Computed values

formula  symmetry  functional  energy of mixing from TiFeCoSi and TaFeCoSi in the F-43m structure [meV/atom]  Poisson's ratio (Hill average)  longitudinal speed of sound in a polycrystal [km/s]  transverse speed of sound in a polycrystal [km/s]  elastic Debye temperature [K]
orthorhombic Co3Fe3Ti2TaSi3  Imm2  PBEsol  2.724  0.329  6.602  3.331  490.7